BiIn2Pd2 (space group P3m1) by PET-OMat-S (machine-learned potential) -> enthalpy of formation -0.34 eV atom⁻¹
Li2V4O9 (space group C2/c) by PBE+U -> enthalpy of formation -2.46 eV atom⁻¹
NbTlAlAs2 (space group P-4m2) by DFT (PBEsol) -> enthalpy of formation -0.05 eV atom⁻¹
GeSbSe (space group Pnna) by PET-OMAD-S+D3(BJ) (machine-learned potential) -> enthalpy of formation -0.06 eV atom⁻¹
Hg4CdTe5 (space group I-4m2) by DFT (PBE) -> enthalpy of formation -0.21 eV atom⁻¹
GaIn3S6 (space group R3) by DFT (PBE) -> enthalpy of formation -0.52 eV atom⁻¹
SrBaNb2O6 (space group P4/mmm) by DFT (PBEsol) -> enthalpy of formation -2.94 eV atom⁻¹
MgNaCsSe2 (space group P-4m2) by PET-OMat-S+D3(BJ) (machine-learned potential) -> enthalpy of formation -0.80 eV atom⁻¹